DFT results

Compound	System	Method	Remark	Result
amorphous In-Ga-Zn oxide (In:Ga:Zn = 1:1:2)	O atom (bonded to 2 Ga and 1 Zn; 3.83 Å from the defect) at an O vacancy holding two H (charge 0; as two H on metals; the missing O was bonded to 2 In and 2 Zn; nearest metals Zn at 2.1 Å, Zn at 2.2 Å, In at 2.2 Å, In at 2.5 Å and Zn at 3.5 Å)	LAK on r²SCAN geometries	such values missed their lab check; a learned potential made the glass	¹⁷O quadrupole coupling C_Q (eQV_zz/h) 5.62 MHz
amorphous InGaZnO4 of low density (5.53 g/cm³)	O atom (neighbours Ga at 1.86 Å (which has 5 O), Zn at 2.08 Å (5 O), In at 2.25 Å (5 O); 3.36 Å from the defect) at an O vacancy holding one H (charge -1; as H on metal; the missing O was bonded to 3 In and 1 Ga; nearest metals Zn at 1.4 Å, In at 1.8 Å, In at 2.3 Å, Ga at 3.0 Å and Ga at 3.5 Å)	LAK on r²SCAN geometries	such values missed their lab check; a learned potential made the glass; metals trap two of the electrons, and in HSE06 such forms are almost never as stable as charge +1; includes a lasting rearrangement of the glass	¹⁷O quadrupole coupling C_Q (eQV_zz/h) 4.88 MHz; EFG asymmetry parameter η 0.80
amorphous In-Ga-Zn oxide (In:Ga:Zn = 1:3:2)	O atom (bonded to 1 In and 2 Ga; 2.89 Å from the defect) at interstitial H (charge -1; as H on metal; nearest metals Ga at 1.5 Å, Zn at 2.6 Å, Ga at 3.0 Å, Ga at 3.0 Å and Ga at 3.1 Å)	HSE06 on r²SCAN geometries	such values missed their lab check; a learned potential made the glass; usually not the lowest form at this charge	¹⁷O quadrupole coupling C_Q (eQV_zz/h) 5.02 MHz
amorphous 2:1:2 indium-gallium-zinc oxide	O atom (bonded to 2 In, 1 Ga and 1 Zn at 1.92 to 2.23 Å), undefected host, quenched structure no. 3	r²SCAN with semicore states	such values missed their lab check; a learned potential made the glass; the sign means little, as η is near 1	¹⁷O quadrupole coupling C_Q (eQV_zz/h) -1.87 MHz
amorphous 2:1:3 indium-gallium-zinc oxide	O atom (bonded to 2 Ga and 2 Zn; 2.80 Å from the defect) at interstitial H (charge +1; as a hydroxyl; nearest metals Zn at 2.3 Å, In at 2.3 Å, Zn at 2.4 Å, Ga at 2.7 Å and Zn at 3.0 Å)	r2SCAN	such values missed their lab check; a learned potential made the glass	¹⁷O quadrupole coupling C_Q (eQV_zz/h) 2.33 MHz; EFG asymmetry parameter η 0.50
amorphous 3:1:2 indium-gallium-zinc oxide	O atom (bonded to 3 In and 1 Zn; 3.76 Å from the defect) at interstitial H (charge -1; as H on metal; nearest metals Zn at 1.6 Å, Zn at 1.7 Å, Ga at 3.1 Å, In at 3.3 Å and In at 3.3 Å)	r2SCAN	such values missed their lab check; a learned potential made the glass; usually not the lowest form at this charge	¹⁷O quadrupole coupling C_Q (eQV_zz/h) 1.41 MHz; EFG asymmetry parameter η 0.74
amorphous 4:2:3 indium-gallium-zinc oxide	O atom (bonded to 2 In and 1 Ga; 3.03 Å from the defect) at interstitial H (charge -1; as H on metal; nearest metals Zn at 1.7 Å, In at 2.0 Å, Ga at 2.5 Å, Zn at 3.0 Å and In at 3.1 Å)	r2SCAN	such values missed their lab check; a learned potential made the glass; usually not the lowest form at this charge; includes a lasting rearrangement of the glass	¹⁷O quadrupole coupling C_Q (eQV_zz/h) 4.67 MHz; EFG asymmetry parameter η 0.70
amorphous 1:1:4 indium-gallium-zinc oxide	O atom (bonded to 1 Ga and 3 Zn; to 1 In, 1 Ga and 2 Zn without the defect; 3.07 Å from the defect) at interstitial H (charge -1; as a hydroxyl; nearest metals Zn at 2.2 Å, Zn at 2.3 Å, In at 2.5 Å, Zn at 2.7 Å and Zn at 2.9 Å)	r2SCAN	such values missed their lab check; a learned potential made the glass; metals trap two of the electrons, and in HSE06 such forms are almost never as stable as charge +1; includes a lasting rearrangement of the glass; the sign means little, as η is near 1	¹⁷O quadrupole coupling C_Q (eQV_zz/h) -2.80 MHz; EFG asymmetry parameter η 0.91